Calculated properties

Crystal  System  Method  Remark  Result
amorphous In-Ga-Zn oxide (In:Ga:Zn = 1:1:2)  O atom (bonded to 1 In, 1 Ga and 2 Zn at 1.89 to 2.12 Å), defect-free, quenched sample 6  r2SCAN with semicore states  such values missed their lab check; a learned potential made the glass; the sign means little, as η is near 1  C_Q(¹⁷O) 2.71 MHz
amorphous InGaZnO_x (In/Ga/Zn molar ratio 2/1/2)  O atom (bonded to 2 Ga and 2 Zn; 2.77 Å from the defect) at an O vacancy (charge 0; the missing O was bonded to 1 In and 2 Ga; nearest metals Ga at 1.6 Å, Ga at 1.6 Å, In at 2.7 Å, Ga at 3.2 Å and Zn at 3.3 Å)  LAK on r2SCAN geometries  such values missed their lab check; a learned potential made the glass  C_Q(¹⁷O) -3.03 MHz
InGaZnO$_4$ (amorphous)  O atom (bonded to 1 In, 1 Ga and 1 Zn; 3.24 Å from the defect) at an O vacancy (charge 0; the missing O was bonded to 2 Ga and 1 Zn; nearest metals In at 2.1 Å, Zn at 2.1 Å, Ga at 2.2 Å, Ga at 2.9 Å and In at 3.2 Å)  HSE06 on r2SCAN geometries  such values missed their lab check; a learned potential made the glass; the sign means little, as η is near 1  C_Q(¹⁷O) 5.61 MHz
amorphous InGaZnO_x (In/Ga/Zn molar ratio 4/2/3)  O atom (bonded to 1 In, 1 Ga and 2 Zn; 3.56 Å from the defect) at an O vacancy holding one H (charge +1; as H on metal; the missing O was bonded to 2 In and 2 Ga; nearest metals Ga at 1.8 Å, Ga at 2.1 Å, In at 2.5 Å, In at 2.5 Å and Zn at 3.2 Å)  LAK on r2SCAN geometries  such values missed their lab check; a learned potential made the glass  C_Q(¹⁷O) -2.26 MHz
amorphous GaZnO_x (Ga/Zn = 5/1)  O atom (bonded to 2 Ga and 1 Zn at 1.85 to 2.12 Å), pristine, quenched model 1  r2SCAN meta-GGA  such values missed their lab check; a learned potential made the glass  C_Q(¹⁷O) 5.68 MHz; EFG tensor asymmetry 0.47
amorphous In-Ga-Zn oxide (In:Ga:Zn = 5:1:6)  O atom (bonded to 1 In and 3 Zn; 2.91 Å from the defect) at an O vacancy holding one H (charge -1; as H on metal; the missing O was bonded to 1 In and 3 Zn; nearest metals Zn at 1.6 Å, Zn at 1.8 Å, In at 2.0 Å, Zn at 2.2 Å and Zn at 3.1 Å)  LAK on r2SCAN geometries  such values missed their lab check; a learned potential made the glass; it may ionize in a larger cell; metals trap two of the electrons, and in HSE06 such forms are almost never as stable as charge +1  C_Q(¹⁷O) 2.56 MHz
In$_2$O$_3$ (amorphous)  O atom (bonded to 4 In; 2.72 Å from the defect) at interstitial H (charge -1; as H on metal; nearest metals In at 1.9 Å, In at 2.0 Å, In at 2.9 Å, In at 3.0 Å and In at 3.2 Å)  LAK on r2SCAN geometries  such values missed their lab check; a learned potential made the glass; usually not the lowest form at this charge; the sign means little, as η is near 1  C_Q(¹⁷O) -0.49 MHz
amorphous InGaZnO_x (In/Ga/Zn molar ratio 5/1/3)  O atom (bonded to 1 In and 3 Zn at 1.84 to 2.21 Å), pristine, quenched model 1  LAK on r2SCAN geometries  such values missed their lab check; a learned potential made the glass  C_Q(¹⁷O) -2.23 MHz
amorphous In-Ga-Zn oxide (In:Ga:Zn = 1:3:6)  O atom (bonded to 1 In and 2 Ga; to 1 In, 2 Ga and 1 Zn without the defect; 2.24 Å from the defect) at an O vacancy holding one H (charge -1; as H on metal; the missing O was bonded to 2 In, 1 Ga and 1 Zn; nearest metals In at 2.0 Å, Zn at 2.0 Å, Ga at 2.5 Å, In at 2.6 Å and Zn at 3.1 Å)  r2SCAN meta-GGA  such values missed their lab check; a learned potential made the glass; the structure isn't a minimum in HSE06; metals trap two of the electrons, and in HSE06 such forms are almost never as stable as charge +1; includes a lasting rearrangement of the glass  C_Q(¹⁷O) 4.49 MHz; EFG tensor asymmetry 0.43
amorphous InGaO_x (In/Ga = 1/5)  O atom (bonded to 4 Ga at 1.87 to 2.15 Å), pristine, quenched model 1  r2SCAN with semicore states  such values missed their lab check; a learned potential made the glass  C_Q(¹⁷O) 3.66 MHz
amorphous InGaZnO_x (In/Ga/Zn molar ratio 1/2/1)  O atom (bonded to 1 Ga and 2 Zn; 2.47 Å from the defect) at an O vacancy (charge 0; the missing O was bonded to 1 In, 2 Ga and 1 Zn; nearest metals Ga at 1.6 Å, In at 1.7 Å, Ga at 2.1 Å, Zn at 2.5 Å and Zn at 3.6 Å)  HSE06 on r2SCAN geometries  such values missed their lab check; a learned potential made the glass  C_Q(¹⁷O) 4.23 MHz
amorphous InGaZnO_x (In/Ga/Zn molar ratio 4/1/1)  O atom (bonded to 2 In and 2 Zn at 1.99 to 2.25 Å), pristine, quenched model 1  r2SCAN with semicore states  such values missed their lab check; a learned potential made the glass; the sign means little, as η is near 1  C_Q(¹⁷O) -1.55 MHz
amorphous In-Zn oxide (In:Zn = 1:1)  O atom (bonded to 4 In; 3.48 Å from the defect) at an O vacancy (charge +2; the missing O was bonded to 3 In and 1 Zn; nearest metals In at 2.1 Å, Zn at 2.5 Å, In at 2.6 Å, In at 2.6 Å and In at 3.5 Å)  HSE06 on r2SCAN geometries  such values missed their lab check; a learned potential made the glass; includes a lasting rearrangement of the glass  C_Q(¹⁷O) 2.01 MHz
amorphous InGaZnO_x (In/Ga/Zn molar ratio 3/1/1)  O atom (bonded to 4 Zn; 2.81 Å from the defect) at an O vacancy holding two H (charge 0; as two H on metals; the missing O was bonded to 1 In and 3 Zn; nearest metals Zn at 1.9 Å, Zn at 2.1 Å, In at 2.1 Å, Zn at 2.8 Å and Zn at 3.3 Å)  r2SCAN meta-GGA  such values missed their lab check; a learned potential made the glass  C_Q(¹⁷O) 0.61 MHz; EFG tensor asymmetry 0.20
amorphous InGaZnO_x (In/Ga/Zn molar ratio 2/1/1)  O atom (bonded to 1 In, 1 Ga and 2 Zn; 3.04 Å from the defect) at interstitial H (charge -1; as H on metal; nearest metals In at 1.7 Å, In at 2.1 Å, Zn at 2.5 Å, In at 3.2 Å and In at 3.4 Å)  HSE06 on r2SCAN geometries  such values missed their lab check; a learned potential made the glass; usually not the lowest form at this charge; includes a lasting rearrangement of the glass  C_Q(¹⁷O) 3.97 MHz
amorphous In-Ga oxide (In:Ga = 3:1)  O atom (bonded to 3 In; 2.41 Å from the defect) at interstitial H (charge -1; as a hydroxyl; nearest metals In at 2.7 Å, In at 2.7 Å, In at 2.7 Å, In at 2.8 Å and In at 2.9 Å)  LAK on r2SCAN geometries  such values missed their lab check; a learned potential made the glass; it may ionize in a larger cell; metals trap two of the electrons, and in HSE06 such forms are almost never as stable as charge +1  C_Q(¹⁷O) 4.36 MHz